Crystal & Space group & Case & Method & Remark & ΔE$_{sub}$ [eV] \\
\hline
PtTiSTe$_{3}$ & P3m1, trigonal & N$_{\mathrm{S}}$ center, 1 in 4 & SevenNet-0 (machine-learned potential) & doubtful: it includes the strain energy of another functional's geometry & 0.85 \\
MoNbZrN$_{3}$ & P$\bar{3}$m1, trigonal & Sn$_{\mathrm{Mo}}$ center, 1 in 8 & r²SCAN+D3(BJ) & - & 3.08 \\
ZrS & P4/nmm & N substituting for S, 1 in 16 & HSE06 & doubtful: it includes the strain energy of another functional's geometry & 0.56 \\
Mg3HgSe4 & P-43m & Ga substituting for Hg, 1 in 4 & GGA-PBEsol & - & 0.15 \\
titanium trisulfide & P2$_{1}$/m, monoclinic & Ir$_{\mathrm{S}}$ center (site 2 of 3), 1 in 24 & r²SCAN+D3(BJ) & - & 2.91 \\
dicobalt boride & I4/mcm, tetragonal & P$_{\mathrm{B}}$ center, 1 in 8 & LDA & - & -0.18 \\
SnCuMgS$_{4}$ & Imma, orthorhombic & Bi$_{\mathrm{Mg}}$ center, 1 in 4 & WC & doubtful: it includes the strain energy of another functional's geometry & 1.51 \\
Hg$_{2}$CuBSe$_{4}$ & I$\bar{4}$, tetragonal & Zn$_{\mathrm{Cu}}$ center, 1 in 5 & PET-OMat-S+D3(BJ) (machine-learned potential) & - & -0.47 \\